Simulation summary

Calculations on HfO$_2$:Sc (Pca2₁, 6.25% cation-site substitution, 1.56% of O sites vacant for charge balance) ((111) thin film under -3% epitaxial strain, equal biaxial, one Hf$_{30}$Sc$_2$O$_{63}$ SQS supercell, single-domain, Cartesian 1 along the longest lattice vector of the polar cell, 3 along +P with fluorite as the zero of polarization) with r2SCAN+rVV10 (remark: not checked against measurements) yield a piezoelectric constant d33,f of a clamped film (along its normal) of -2.91 pm/V.

Calculations on ZrO$_2$:Mg (Pca2₁, 3.12% cation-site substitution, 1.56% of O sites vacant for charge balance) ((001) thin film under -2% epitaxial strain, equal biaxial, one Zr$_{31}$MgO$_{63}$ SQS supercell, single-domain, Cartesian 1 along the longest lattice vector of the polar cell, 3 along +P with fluorite as the zero of polarization) with DFT (PBEsol) (remark: not checked against measurements; functionals disagree widely) yield a piezoelectric constant d33,f of a clamped film (along its normal) of -1.71 pm/V.

Calculations on polar o-ZrO$_2$ with 6.25% of the cations replaced by Ce ((001) thin film under +1% epitaxial strain, equal biaxial, one Zr$_{30}$Ce$_2$O$_{64}$ SQS supercell, single-domain, Cartesian 1 along the longest lattice vector of the polar cell, 3 along +P with fluorite as the zero of polarization) with DFT (PBEsol) (remark: not checked against measurements) yield a piezoelectric constant d33,f of a clamped film (along its normal) of -5.76 pm/V.

With r2SCAN meta-GGA, we obtain for the wurtzite polymorph of GaN (biaxially strained (+3%) (0001) film, monodomain state) (remark: not checked against measurements) a piezoelectric constant d33,f of a clamped film (along its normal) of 3.19 pm/V.

Calculations on polar orthorhombic (Pca21) Hf0.5Zr0.5O2 with Zn on 3.12% of the cation sites and compensating vacancies on 1.56% of the O sites ((111) film at -2% biaxial strain, one quasi-random Zr16Hf15ZnO63 cell, single domain, axis 1 the long one and 3 along the polarization as counted from fluorite) with DFT (PBEsol) (remark: not checked against measurements) yield a piezoelectric constant d33,f of a clamped film (along its normal) of -3.47 pm/V.

With r2SCAN meta-GGA, we obtain for Hf$_{0.5}$Zr$_{0.5}$O$_2$:Sr (Pca2₁, 3.12% cation-site substitution, 1.56% of O sites vacant for charge balance) ((111) thin film under 0% epitaxial strain, equal biaxial, one Zr$_{16}$Hf$_{15}$SrO$_{63}$ SQS supercell, single-domain, Cartesian 1 along the longest lattice vector of the polar cell, 3 along +P with fluorite as the zero of polarization) (remark: not checked against measurements) a piezoelectric constant d33,f of a clamped film (along its normal) of -2.87 pm/V.

With DFT (PBEsol), we obtain for wurtzite AlN with Gd on 8.33% of the cation sites ((0001) film at -1% biaxial strain, one quasi-random Al44Gd4N48 cell, single domain) (remark: the same calculation in r2SCAN+rVV10 missed its lab check) a piezoelectric constant d33,f of a clamped film (along its normal) of 4.54 pm/V.

With DFT (PBEsol), we obtain for ZrO$_2$:Ba (Pca2₁, 3.12% cation-site substitution, 1.56% of O sites vacant for charge balance) ((111) thin film under +2% epitaxial strain, equal biaxial, one Zr$_{31}$BaO$_{63}$ SQS supercell, single-domain, Cartesian 1 along the longest lattice vector of the polar cell, 3 along +P with fluorite as the zero of polarization) (remark: not checked against measurements) a piezoelectric constant d33,f of a clamped film (along its normal) of -1.30 pm/V.

With DFT-LDA, we obtain for Hf$_{0.5}$Zr$_{0.5}$O$_2$:Ca (Pca2₁, 6.25% cation-site substitution, 3.12% of O sites vacant for charge balance) ((111) thin film under -2% epitaxial strain, equal biaxial, one Hf$_{15}$Zr$_{15}$Ca$_2$O$_{62}$ SQS supercell, single-domain, Cartesian 1 along the longest lattice vector of the polar cell, 3 along +P with fluorite as the zero of polarization) (remark: not checked against measurements) a piezoelectric constant d33,f of a clamped film (along its normal) of -4.34 pm/V.

With DFT (PBEsol), we obtain for polar orthorhombic (Pca21) Hf0.5Zr0.5O2 with uncompensated vacancies on 3.12% of the O sites ((001) film at 0% biaxial strain, one quasi-random Hf16Zr16O62 cell, single domain, axis 1 the long one and 3 along the polarization as counted from fluorite) (remark: not checked against measurements) a piezoelectric constant d33,f of a clamped film (along its normal) of -5.19 pm/V.

Calculations on Hf$_{0.5}$Zr$_{0.5}$O$_2$:Sc (Pca2₁, 12.5% cation-site substitution, 3.12% of O sites vacant for charge balance) ((111) thin film under 0% epitaxial strain, equal biaxial, one Hf$_{14}$Zr$_{14}$Sc$_4$O$_{62}$ SQS supercell, single-domain, Cartesian 1 along the longest lattice vector of the polar cell, 3 along +P with fluorite as the zero of polarization) with r2SCAN+rVV10 (remark: not checked against measurements; functionals disagree widely) yield a piezoelectric constant d33,f of a clamped film (along its normal) of 1.74 pm/V.

With r2SCAN+rVV10, we obtain for wurtzite GaN with 33.3% Y on the cation sublattice ((0001) film, biaxial strain ε = +2%, one Ga$_{32}$Y$_{16}$N$_{48}$ quasirandom cell, no domain walls) (remark: this method missed its lab check) a piezoelectric constant d33,f of a clamped film (along its normal) of 10.59 pm/V.

With DFT (PBEsol), we obtain for wurtzite AlN co-doped with Mg (16.7% of cation sites) and Ta (8.33% of cation sites) ((0001) film, biaxial strain ε = 0%, one Al$_{36}$Mg$_8$Ta$_4$N$_{48}$ quasirandom cell, no domain walls) (remark: the same calculation in r2SCAN+rVV10 missed its lab check) a piezoelectric constant d33,f of a clamped film (along its normal) of 7.31 pm/V.

Calculations on wurtzite AlN with B on 8.33% of the cation sites ((0001) film at -2% biaxial strain, one quasi-random Al44B4N48 cell, single domain) with DFT (PBEsol) (remark: the same calculation in r2SCAN+rVV10 missed its lab check) yield a piezoelectric constant d33,f of a clamped film (along its normal) of 2.56 pm/V.

Calculations on ZrO$_2$:Ca (Pca2₁, 9.38% cation-site substitution, 4.69% of O sites vacant for charge balance) (stress-free, one Zr$_{29}$Ca$_3$O$_{61}$ SQS, monodomain, 1 = long axis, 3 = polarization direction with fluorite as the nonpolar reference) with r2SCAN+rVV10 (remark: not checked against measurements; the polar phase is strongly distorted; functionals disagree widely) yield a piezoelectric constant d33,f of a clamped film (along c) of -2.25 pm/V.

Calculations on wurtzite AlN co-doped with Mg (16.7% of cation sites) and Ti (16.7% of cation sites) ((0001) film, biaxial strain ε = +3%, one Al$_{32}$Mg$_8$Ti$_8$N$_{48}$ quasirandom cell, no domain walls) with r2SCAN+rVV10 (remark: this method missed its lab check; functionals disagree widely) yield a piezoelectric constant d33,f of a clamped film (along its normal) of 20.37 pm/V.

Calculations on polar orthorhombic (Pca21) HfO2 with Ca on 3.12% of the cation sites and compensating vacancies on 1.56% of the O sites ((001) film at -1% biaxial strain, one quasi-random Hf31CaO63 cell, single domain, axis 1 the long one and 3 along the polarization as counted from fluorite) with r2SCAN+rVV10 (remark: not checked against measurements) yield a piezoelectric constant d33,f of a clamped film (along its normal) of -2.49 pm/V.

Calculations on wurtzite Al$_{0.75}$Sc$_{0.25}$N with 16.7% Y on the cation sublattice ((0001) film, biaxial strain ε = +1%, one Al$_{28}$Sc$_{12}$Y$_8$N$_{48}$ quasirandom cell, no domain walls) with r2SCAN meta-GGA (remark: the same calculation in r2SCAN+rVV10 missed its lab check) yield a piezoelectric constant d33,f of a clamped film (along its normal) of 14.96 pm/V.

Calculations on Al-doped polar orthorhombic (Pca2_1) Hf$_{0.5}$Zr$_{0.5}$O$_2$ with Al on 6.25% of cation sites, compensating vacancies on 1.56% and uncompensated vacancies on 3.12% of the O sites (stress-free, one Hf$_{15}$Zr$_{15}$Al$_2$O$_{61}$ SQS, monodomain, 1 = long axis, 3 = polarization direction with fluorite as the nonpolar reference) with DFT-LDA (remark: not checked against measurements) yield a piezoelectric constant d33,f of a clamped film (along c) of -3.73 pm/V.

Calculations on wurtzite AlN with 33.3% La on the cation sublattice ((0001) film, biaxial strain ε = +3%, one Al$_{32}$La$_{16}$N$_{48}$ quasirandom cell, no domain walls) with r2SCAN+rVV10 (remark: this method missed its lab check) yield a piezoelectric constant d33,f of a clamped film (along its normal) of 6.39 pm/V.

Calculations on wurtzite AlN co-doped with Ca (16.7% of cation sites) and Ti (16.7% of cation sites) ((0001) film, biaxial strain ε = -3%, one Al$_{32}$Ca$_8$Ti$_8$N$_{48}$ quasirandom cell, no domain walls) with DFT-LDA (remark: the same calculation in r2SCAN+rVV10 missed its lab check) yield a piezoelectric constant d33,f of a clamped film (along its normal) of 3.77 pm/V.

With DFT (PBEsol), we obtain for polar orthorhombic (Pca21) ZrO2 with Ce on 12.5% of the cation sites ((111) film at 0% biaxial strain, one quasi-random Zr28Ce4O64 cell, single domain, axis 1 the long one and 3 along the polarization as counted from fluorite) (remark: not checked against measurements) a piezoelectric constant d33,f of a clamped film (along its normal) of -2.28 pm/V.

With r2SCAN+rVV10, we obtain for wurtzite Al$_{0.67}$Sc$_{0.33}$N with 16.7% La on the cation sublattice ((0001) film, biaxial strain ε = -2%, one Al$_{24}$Sc$_{16}$La$_8$N$_{48}$ quasirandom cell, no domain walls) (remark: this method missed its lab check) a piezoelectric constant d33,f of a clamped film (along its normal) of 7.46 pm/V.

With DFT-LDA, we obtain for ZrO$_2$:Zn (Pca2₁, 3.12% cation-site substitution, 1.56% of O sites vacant for charge balance) ((111) thin film under 0% epitaxial strain, equal biaxial, one Zr$_{31}$ZnO$_{63}$ SQS supercell, single-domain, Cartesian 1 along the longest lattice vector of the polar cell, 3 along +P with fluorite as the zero of polarization) (remark: not checked against measurements) a piezoelectric constant d33,f of a clamped film (along its normal) of -1.63 pm/V.

Calculations on wurtzite GaN with 50% Er on the cation sublattice (single-domain, fully relaxed Ga$_{24}$Er$_{24}$N$_{48}$ supercell, one special quasi-random structure) with r2SCAN+rVV10 (remark: this method missed its lab check) yield a piezoelectric constant d33,f of a clamped film (along c) of 14.48 pm/V.

Calculations on wurtzite AlN co-doped with Zn (16.7% of cation sites) and Zr (16.7% of cation sites) ((0001) film, biaxial strain ε = -2%, one Al$_{32}$Zn$_8$Zr$_8$N$_{48}$ quasirandom cell, no domain walls) with r2SCAN meta-GGA (remark: the same calculation in r2SCAN+rVV10 missed its lab check) yield a piezoelectric constant d33,f of a clamped film (along its normal) of 4.89 pm/V.

Calculations on polar orthorhombic (Pca21) ZrO2 with Y on 6.25% of the cation sites and compensating vacancies on 1.56% of the O sites ((001) film at +2% biaxial strain, one quasi-random Zr30Y2O63 cell, single domain, axis 1 the long one and 3 along the polarization as counted from fluorite) with DFT (PBEsol) (remark: not checked against measurements) yield a piezoelectric constant d33,f of a clamped film (along its normal) of -6.10 pm/V.

With DFT-LDA, we obtain for HfO$_2$:Nd (Pca2₁, 6.25% cation-site substitution, 1.56% of O sites vacant for charge balance) ((111) thin film under +2% epitaxial strain, equal biaxial, one Hf$_{30}$Nd$_2$O$_{63}$ SQS supercell, single-domain, Cartesian 1 along the longest lattice vector of the polar cell, 3 along +P with fluorite as the zero of polarization) (remark: not checked against measurements) a piezoelectric constant d33,f of a clamped film (along its normal) of -0.29 pm/V.

Calculations on polar o-Hf$_{0.5}$Zr$_{0.5}$O$_2$ with 6.25% of the cations replaced by Sn ((001) thin film under -2% epitaxial strain, equal biaxial, one Hf$_{15}$Zr$_{15}$Sn$_2$O$_{64}$ SQS supercell, single-domain, Cartesian 1 along the longest lattice vector of the polar cell, 3 along +P with fluorite as the zero of polarization) with r2SCAN meta-GGA (remark: not checked against measurements) yield a piezoelectric constant d33,f of a clamped film (along its normal) of -2.14 pm/V.

Calculations on HfO$_2$:Ca (Pca2₁, 6.25% cation-site substitution, 3.12% of O sites vacant for charge balance) ((111) thin film under 0% epitaxial strain, equal biaxial, one Hf$_{30}$Ca$_2$O$_{62}$ SQS supercell, single-domain, Cartesian 1 along the longest lattice vector of the polar cell, 3 along +P with fluorite as the zero of polarization) with r2SCAN meta-GGA (remark: not checked against measurements) yield a piezoelectric constant d33,f of a clamped film (along its normal) of -2.01 pm/V.

With DFT (PBEsol), we obtain for wurtzite Al0.67Sc0.33N with Ga on 8.33% of the cation sites ((0001) film at -1% biaxial strain, one quasi-random Al28Sc16Ga4N48 cell, single domain) (remark: the same calculation in r2SCAN+rVV10 missed its lab check) a piezoelectric constant d33,f of a clamped film (along its normal) of 10.04 pm/V.

Calculations on wurtzite AlN with 16.7% In on the cation sublattice ((0001) film, biaxial strain ε = -2%, one Al$_{40}$In$_8$N$_{48}$ quasirandom cell, no domain walls) with DFT (PBEsol) (remark: the same calculation in r2SCAN+rVV10 missed its lab check) yield a piezoelectric constant d33,f of a clamped film (along its normal) of 2.78 pm/V.